First-principles data

Al/Ta-codoped Hf0.5Zr0.5O2 in the antipolar Pbca phase, 6.25 cation% Al and 6.25 cation% Ta, epitaxially strained to the (001) plane of the polar phase at 0% biaxial strain, in its own lowest-energy orientation, single Hf14Zr14Al2Ta2O64 SQS; r2SCAN (remark: not checked against measurements); short lattice constant of the pseudocubic cell: 4.983 Å; intermediate pseudocubic lattice parameter: 5.010 Å; length of the longest pseudocubic cell edge: 5.274 Å
clean Ag(111) single-crystal surface, ordered monolayer of the phosphonic acid C6H7O3P (R-PO(OH)2 → RPO3H* + ½ H2, R = phenyl), Γ = 4.63 molecules nm⁻², 2/cell; rev-vdW-DF2 (remark: this kind of calculation missed its lab check); molecular layer thickness, taken as the vertical distance from the uncoated surface's top atom to the layer's top atom, H not counted: 7.3 Å
SiO2/Si(111) stack, Si atom (bonded to 1 H at 1.50 Å and 4 O at 1.65 to 1.78 Å; bonded to the added H; 5.1 Å into the amorphous SiO2 from the other interface) at interstitial H (charge -1; 6.0 Å into the amorphous SiO2 from the interface) in a stack; r2SCAN ΔSCF on HSE06 geometries (remark: atoms' shifts narrowly missed their lab check; one small model of the interface; the frozen core made Si's shifts 12% too large in test molecules; includes this model's interface dipole); BE(Si 2p) − mean BE(Si 2p inside defect-free Si): 1.94 eV
Ru (space group P63/mmc), adsorbed atomic S on the (0001) surface, unreconstructed, with the B step (close-packed, with a triangular microfacet), on the vicinal (01-19) surface with terraces 10.5 Å wide on average, between A and B steps in turn, one S per 8.1 Å of step, with S in the terrace's middle, in an fcc hollow, bonded to 3 Ru of the terrace; PBEsol; z − z(unrelaxed terrace): 1.71 Å; shortest S-Ru interatomic distance: 2.31 Å
fluorinated monoclinic ZrO2(-111), with 18.0 F per nm², reaction Zr* + 4 F* + Htfac(g) → Zr vacancy + ZrF3(tfac)(g) + HF(g) (tfac = trifluoroacetylacetonate) at a top Zr atom (originally bonded to 6 F; already out on the surface, 6.4 Å from its lattice site), in a rebuilt form of the surface, 1.33 nm² cell; r2SCAN+rVV10 (remark: this method missed its lab check on which materials etch; the surface has many rebuilt forms, and lower ones may exist; the surface is metastable, as it has a lower form); ΔE_overall per atom removed: 2.41 eV
alpha-quartz GeO2 (space group P3121), Hf on Ge's site next to N on O's site, in its lowest form at each charge; HSE06 (remark: the pair may not be bound; not checked against measurements); relaxation volume ΔV_rel of the 0 charge state: 21.0 Å³
normal As-As bond close to the interface between Al2O3 and the As-terminated In0.5Ga0.5As(001) surface, 1.2 Å into the In0.5Ga0.5As from interface 2, the lower As-terminated (001) face of In0.5Ga0.5As against Al2O3, total charge 0, reaction: among the atoms of As-As + HF, a step that breaks As-H, As-As and Al-F and forms As-As, As-H, Al-O, Al-F, O-Al and Al-F; HISS + transition-state theory with a kT/h prefactor (remark: one path at one site in one model; a more direct path may be much lower; not checked against measurements); common logarithm of the forward rate coefficient in s⁻¹, with zero-point correction, at 125 °C: -3.6; common logarithm of the forward rate coefficient in s⁻¹, with zero-point correction, at 400 °C: 3.4; log10 kr (s⁻¹, ZPE-corrected, T = 125 °C): -15.8; log10 kr (s⁻¹, ZPE-corrected, T = 400 °C): -3.9
reaction CO* → C* + O* on Al/Co-terminated CoAl(110) precovered with 6.6 O per nm², in-plane cell area 0.91 nm²; optB88-vdW//rev-vdW-DF2 (remark: the same calculation in rev-vdW-DF2 missed its lab check on clean surfaces' barriers; the program warned about an electronic state); intrinsic activation energy of the surface step, from the adsorbed reactant: 1.57 eV